Simulation summary

An ordered monolayer of the phosphonic acid C10H6F17O3P (R-PO(OH)2 → RPO3* + H2, R = 1H,1H,2H,2H-perfluorodecyl) on Al(111) (clean surface) (3.63 molecules per nm², 1 per cell) was studied in optB88-vdW on rev-vdW-DF2 geometries (remark: not checked against measurements; noisy by about 0.05 eV), where its substrate workfunction (WF) before SAM deposition equals 4.23 eV.

Within optB88-vdW on rev-vdW-DF2 geometries, an ordered monolayer of the sulfonic acid C18H38O3S (R-SO3H → RSO3* + ½ H2, R = octadecyl) on Au(111) (clean surface) (3.92 molecules per nm², 2 per cell) (remark: not checked against measurements; noisy by about 0.05 eV; without the herringbone reconstruction) is found to have a substrate workfunction (WF) before SAM deposition of 5.51 eV.